First-principles data

Compound & Symmetry & System & Method & Remark & Result \\
\hline
CuAu7Ag2 & C2 & - & r2SCAN & - & density 16.25 g/cm3; mean NN distance 2.831 Å; cell parameter a 5.008 Å; b 14.43 Å; c lattice constant 5.007 Å; conventional unit cell angle β 110.6 ° \\
MnFe2Ga & Fm-3m, #225 & - & PBEsol & not the ground state; without LO-TO splitting & highest phonon wavenumber at q = 0 (without LO–TO splitting) 288 1/cm \\
BeCd2Te3 & P3m1, #156 & (0001) plane strained biaxially by -2.4% & HSE06 & - & calculated minimum direct energy gap 1.760 eV \\
AlGeSb & P-3m1, #164 & - & HSE06 & - & elastic stiffness coefficient c33 122.6 GPa; elastic stiffness coefficient c44 31.02 GPa; ν_VRH 0.244; empirical Vickers hardness estimate 5.249 GPa; longitudinal wave velocity of the polycrystalline aggregate 4.813 km/s; transverse sound velocity v_t of the polycrystalline aggregate 2.802 km/s \\
Au2In3Sb & R3m, #160 & - & PBEsol+SOC & - & density of states N(E) averaged over approximately E_F ± 0.2 eV 0.384 states/eV per atom \\
MgZnCdBeSe4 & I-4 & - & r2SCAN & - & lowest Γ-point phonon frequency excluding acoustic modes (imaginary reported as negative) 66.22 1/cm \\
InGa2Al3As6 & P3m1, #156 & - & PET-OMAD-S (machine-learned potential) & - & formation energy -0.3 eV per atom \\
WNbMo4 & P-3m1, #164 & - & HISS & doubtful & density of states N(E) averaged over approximately E_F ± 0.2 eV 0.382 states/eV per atom \\